[MS0] RbHBrI [Pm, monoclinic]: enthalpy of formation = -1.01 eV/atom
[PET-OMat-S (machine-learned potential)] WC-type ZrSe [P-6m2]: lowest optical phonon frequency at Γ (imaginary shown as negative) = 227.0 cm-1
[GFN1-xTB (tight binding)] GeSi7 [R3, rhombohedral]: density of electronic states g(E) within roughly 0.2 eV on either side of the Fermi level = 0.118 states/eV per atom
[r²SCAN+SOC] TlScCdF6 [P312, trigonal]: electron band mass = 0.71 m₀
[DFT (PBEsol)] PB3O6 [C2, monoclinic]: enthalpy of formation = -2.23 eV/atom
[r2SCAN meta-GGA] SrCaCl4 [Cmmm]: volume per atom = 31.0 A^3/atom
[PET-OMat-S (machine-learned potential)] FeCu4In [F-43m, cubic] (remark: not the ground state): aggregate compressional wave velocity V_P = 4.267 km s⁻¹, shear sound speed (polycrystalline) = 1.996 km s⁻¹, Θ_D (elastic) = 279.6 K
[r2SCAN meta-GGA] HgZnSe2 [P3m1, trigonal]: volume per atom = 26.0 A^3/atom
[r²SCAN+SOC] Al2Ir [C2/m, monoclinic]: volume per atom = 14.5 A^3/atom
[r2SCAN meta-GGA] Nb2S5 [C2/m] (remark: doubtful: it relaxed to a cell whose proportions differ from the given one's by over 8%): lowest optical phonon frequency at Γ (imaginary shown as negative) = 42.26 cm-1
[DFT (PBEsol)] CoWF6 [R-3, rhombohedral]: volume per atom = 13.7 A^3/atom
[DFT (PBEsol)] Mg4Cd2TeSe5 [P1, triclinic]: low-frequency dielectric constant = 8.4
[EAM (force field)] NiAu3 [P4/mmm, tetragonal], -4.5% (001) biaxial strain, out-of-plane dimension fixed (remark: without LO-TO splitting): top zone-centre optical mode = 235 cm-1
[PET-OMat-S (machine-learned potential)] Ti4GeSi [I422, tetragonal] (remark: without LO-TO splitting): top zone-centre optical mode = 397 cm-1
[r²SCAN0] Zn2SeTe [R3m, rhombohedral], ε_biax = +3% in the (0001) plane: theoretical electronic band gap = 2.43 eV [lab value: unstrained ZnSe0.5Te0.5 (alloy, F-43m): band gap 2.12 eV]
[PET-MAD-S 1.6 (machine-learned potential)] CaRh3GaGe [P-6m2, hexagonal]: lowest optical phonon frequency at Γ (imaginary shown as negative) = 78.41 cm-1
[HSE06 hybrid DFT] Fr2Li2Hg2TeSe3 [C2, monoclinic] (remark: doubtful: it includes the strain energy of another functional's geometry): energy of mixing ΔE_mix (reference states: FrLiHgSe2 and FrLiHgTe2, both in space group I-4m2) = 6.009 meV per atom
[r2SCAN meta-GGA] AgBi3S6 [P-1, triclinic], +1.6% [010] uniaxial strain, lateral dimensions fixed: nearest-neighbor distance averaged over all atoms = 2.595 Å, minimum first-shell distance around S = 2.420 Å, largest S–ligand distance in the first coordination shell = 3.079 Å
[r2SCAN meta-GGA] CsAgO2 [Pmmm, orthorhombic] (remark: doubtful): m_h* (harmonic average over directions) = 1.949 m₀
[r2SCAN meta-GGA] Ti2CdN [Cmcm, orthorhombic] (remark: without LO-TO splitting): top zone-centre optical mode = 607 cm-1
[MACE-MPA-0 (machine-learned potential)] ZnCd4S2Te3 [R3m, rhombohedral] (remark: without LO-TO splitting): top zone-centre optical mode = 258 cm-1
[DFT (PBEsol)] Sr2OIBr [Ima2, orthorhombic], ε_biax = -0.75% in the (100) plane (remark: without LO-TO splitting): top zone-centre optical mode = 460 cm-1
[HSE12s] IrCu2Al [F-43m, cubic]: density of electronic states g(E) within roughly 0.2 eV on either side of the Fermi level = 0.266 states/eV per atom, average v_F = 9.542 10⁵ m/s, Voigt–Reuss–Hill shear modulus = 34.51 GPa, Young's modulus E in the Hill approximation = 97.33 GPa, elastic stiffness constant C11 = 182.8 GPa, elastic stiffness constant C12 = 179.4 GPa
[r2SCAN meta-GGA] CuHg2ScSe4 [I-4, tetragonal] (remark: without LO-TO splitting): top zone-centre optical mode = 275 cm-1
[HSE06 hybrid DFT] MgAs2O6 [P-31m, trigonal]: theoretical electronic band gap = 5.21 eV
[mBEEF] HfZrV2Ge2 [I4mm, tetragonal], keeping the HfZrNb2Ge2 lattice: density of electronic states g(E) within roughly 0.2 eV on either side of the Fermi level = 0.572 states/eV per atom
[vdW-DF-C09] ZrTi2Ag [P4/mmm, tetragonal]: density of electronic states g(E) within roughly 0.2 eV on either side of the Fermi level = 0.882 states/eV per atom, average v_F = 2.421 10⁵ m/s
[BEEF-vdW] LaRu2Si2B [P4/mmm, tetragonal], keeping the LaRu2Al2B lattice: theoretical electronic band gap = 0.00 eV
[DFT (PBEsol)] MgZnO2 [Pmmn], +2% biaxial strain in the (100) plane: lowest optical phonon frequency at Γ (imaginary shown as negative) = 123.4 cm-1, average κ_L at 300 K = 8.494 W m⁻¹ K⁻¹, average lattice thermal conductivity of the isotopically pure crystal at 300 K = 8.589 W m⁻¹ K⁻¹
[HSE06 hybrid DFT] ScTeH [P-6m2] (remark: doubtful): electron band mass = 0.33 m₀
[OFR2] Mo3Ru [Pm-3n]: density of electronic states g(E) within roughly 0.2 eV on either side of the Fermi level = 1.136 states/eV per atom
[r2SCAN meta-GGA] Sc4As3S [Cmmm], +1% biaxial strain in the (001) plane: lowest optical phonon frequency at Γ (imaginary shown as negative) = 115.2 cm-1